| Formula | Case | Functional | Remark | Result |
|---|---|---|---|---|
| alpha-cristobalite SiO2 (101) surface carrying 4.9 × 10¹⁴ OCH3/cm² | band of the Si-O stretch of O bonded to C and Si (mixed with the motion of the slab's own bonds; O-C stretch of CH3 bonded to O; 8 modes per cell), computational cell 1.6 nm² in area | r2SCAN+rVV10 | - | mean length of the stretching bonds 1.619 Å; Cartesian force constant between the bond's two atoms (along the bond) 26.8 eV/Å² |
| hydroxylated monoclinic HfO2(-111), with 2.3 terminal OH and 2.3 bridging OH per nm² | band of the symmetric N-C stretch of CH3 bonded to N (mixed with the rock of CH3 bonded to N; one mode per cell) at the reacting site after the step O-H* + SiMe2(NMe2)2 → O-SiMe2(NMe2)* + HNMe2, 1.3 nm² cell | r2SCAN+rVV10 | the product may have lower forms | mean length of the stretching bonds 1.487 Å; Cartesian force constant between the bond's two atoms (along the bond) 16.4 eV/Å²; share of the named motion in the band 53 % |
| Si(100)-(2×1), with one H on each dimer atom | band of the antisymmetric B-Cl stretch of Cl bonded to B (one mode per cell) at the reacting site after the step Si-H* + BCl3 → Si-BCl2* + HCl, 1.2 nm² cell | r2SCAN+rVV10 | the product may have lower forms | mean length of the stretching bonds 1.750 Å; Cartesian force constant between the bond's two atoms (along the bond) 17.2 eV/Å² |
| β-Si3N4(0001) with 6.0 NH2/nm² and 6.0 NH/nm² | band of the Si-N stretch of NH2 bonded to Si (mixed with the motion of the slab's own bonds; 2 modes per cell) at the reacting site before the step N-H* + SiMe3(NMe2) → N-SiMe2(NMe2)* + CH4, computational cell 1.5 nm² in area | PBEsol | - | mean length of the stretching bonds 1.732 Å |
| Ge(110) covered with hydrogen except at the reacting site | band of the symmetric Ge-H stretch of GeH3 bonded to Ge (one mode per cell) at the reacting site after the step GeH4(g) → GeH3* + H* (at two bonded surface atoms (bare Ge and bare Ge)), computational cell 1.4 nm² in area | rev-vdW-DF2 | the product may have lower forms | mean length of the stretching bonds 1.544 Å |
| α-Al2O3(0001) (hydroxylated, bridging OH: 15.3 nm⁻²) | band of the Mo-F stretch of F bonded to Mo (mixed with the bend of OH bonded to two Al; the higher in wavenumber of 2 such; one mode per cell) at the reacting site before the step O-H* + O-MoF5* → (O)2MoF4* + HF (earlier: MoF6 binds at O-H and loses F as HF), computational cell 1.4 nm² in area | PBEsol | - | mean length of the stretching bonds 1.868 Å |
| clean AlN(10-10) | band of the free N-H stretch of weakly hydrogen-bonded NH2 bonded to Al and N (one mode per cell) at the reacting site after the step N2H4(g) → N2H3* + H* (at two bonded surface atoms (bare Al and bare N)), computational cell 1.2 nm² in area | r2SCAN+rVV10 | the product may have lower forms | mean length of the stretching bonds 1.018 Å; Cartesian force constant between the bond's two atoms (along the bond) 38.9 eV/Å² |
| diamond (111) slab with every top-layer C capped by a single H | band of the symmetric Mo-O stretch of O bonded to Mo (one mode per cell) at the reacting site after the step C-H* + MoO2Cl2 → C-MoO2Cl* + HCl, computational cell 0.9 nm² in area | r2SCAN+rVV10 | the product may have lower forms | mean length of the stretching bonds 1.684 Å; Cartesian force constant between the bond's two atoms (along the bond) 49.3 eV/Å² |